Calculated properties

| compound | space group | functional | enthalpy of formation [eV per atom] |
|---|---|---|---|
| Al4N2PAs | Pmm2, No. 25 | TM | -0.63 |
| TiNi2Si2 | I4/mmm, No. 139 | r²SCAN | -0.65 |